Simulation summary

HSE06@PBE predicts that NaNbO₃ in R3m, no. 160 has a calculated bandgap of 4.22 eV. When NaNbO3 (Pbcm) is measured, the band gap is 3.4 eV (approximate typical value).
HSE06 predicts that a sheet of MnPO3 (remark: not the ground state) has a calculated bandgap of 4.42 eV.
WC predicts that LaNaO₆Ti₂ in I4̄2m, no. 121 (-2.25% [001] uniaxial strain, lateral dimensions fixed) has a calculated bandgap of 2.12 eV.
PBEsol gives Mo₄Ta in R3̄m, no. 166 a calculated bandgap of 0.00 eV.
HSE06@PBE gives In2GaAlN4 in P3m1 (P3m1 order with 40% unlike pairs) a calculated bandgap of 1.70 eV.
SCAN gives As₂OTe₂ in P4/nmm, no. 129 (at 2 GPa) a calculated bandgap of 0.00 eV.
MS2 gives LaLuO₃ in P3m1, no. 156 (strained +6.75% in shear between [0001] and [11̄00]) a calculated bandgap of 4.27 eV. Experiment gives unstrained LaLuO3 (perovskite, Pnma) an optical gap of 5.6 eV.
HSE06@PBE gives ordered Ga₀.₅Al₀.₅N in P3m1, no. 156 (+2% uniaxial strain parallel to [0001]) a calculated bandgap of 3.86 eV.
PBEsol predicts that HfO₆Sr₂Zr in P4/mmm, no. 123 (constrained to the Sr₂HfTiO₆ lattice) has a calculated bandgap of 3.58 eV.
WC gives LaHg2 in P6/mmm a calculated bandgap of 0.00 eV.
HSE06@PBE gives Al₃AsP₂ in Imm2, no. 44 a calculated bandgap of 2.15 eV.
HSEsol predicts that SnPbSe2 in R-3m (-1.2% biaxial strain in the (10-10) plane) (remark: doubtful: the step to a band edge, which was taken from another method's bands, may not hold here) has a calculated bandgap of 0.00 eV.
HSE06@PBE gives C₈Si₅Zr₃ in P4̄, no. 81 (+1% (100) biaxial strain) a calculated bandgap of 1.14 eV.
PBE0@PBE predicts that Li₂O₂Pd in Immm, no. 71 (-2.25% uniaxial strain parallel to [010]) has a calculated bandgap of 3.83 eV.
HSEsol gives V2MnCoAs2 in R3m (-3% biaxial strain in the (11-20) plane) a calculated bandgap of 1.00 eV.
r2SCAN gives As₃Ga₂In₄P₃ in Cm, no. 8 a calculated bandgap of 0.65 eV.
HSE06@PBE gives O₂Si in P6₂22, no. 180 a calculated bandgap of 7.38 eV. When O2Si (quartz, P3121) is measured, the band gap is 9.0 eV (approximate).
HSE06@PBE predicts that PbSe₃Zr in P4mm, no. 99 (constrained to the PbZrS₃ lattice) has a calculated bandgap of 1.20 eV.
PBE predicts that P₂PtSe₆Sn in C2, no. 5 (+0.5% uniaxial strain parallel to [001]) has a calculated bandgap of 0.58 eV.
PBEsol predicts that Cs₄H₄O₁₆SSe₃ in P1, no. 1 (strained +4.5% in shear between [100] and [010]) has a calculated bandgap of 3.72 eV.
rev-vdW-DF2 predicts that GeHfO₆Zn₂ in R3, no. 146 (at 4 GPa) has a calculated bandgap of 3.19 eV.
vdW-DF-cx gives ordered Hf₀.₅Zr₀.₅O₂ in I4₁/a, no. 88 a calculated bandgap of 4.30 eV.
GFN1-xTB (tight binding) predicts that CSi₃ in R3m, no. 160 (at 15 GPa) (remark: doubtful: it relaxed to a cell whose proportions differ from the given one's by over 8%) has a calculated bandgap of 0.00 eV.
MS2 gives Ge₂O₆SnZr in R3m, no. 160 (at 3 GPa) a calculated bandgap of 2.67 eV.
PBEsol gives BaHf₂O₆Sr in P4/mmm, no. 123 (-1% uniaxial strain parallel to [110]) a calculated bandgap of 3.48 eV.
HSE06 predicts that a nanosheet of Br₆CrFe has a calculated bandgap of 2.46 eV.
LDA predicts that Be₂CLi₂Se in P4mm, no. 99 has a calculated bandgap of 1.11 eV.
AM05 gives ZnSe in P63mc (on the lattice of ZnS) a calculated bandgap of 2.03 eV. In the lab, unstrained ZnSe (wurtzite, P63mc) shows a band gap of 2.83 eV.
PBE predicts that C₇HfTi₆ in R3̄m, no. 166 (at 8 GPa) has a calculated bandgap of 0.00 eV.
PBE+D3(BJ) predicts that Ga4Se3S in R3m (-1.6% biaxial strain in the (0001) plane) has a calculated bandgap of 1.27 eV.
PBE gives a nanosheet of SeTeW (ε_biax = +2% in plane) a calculated bandgap of 1.12 eV.
PW91 gives LiCu4BiO4 in C2 a calculated bandgap of 0.79 eV.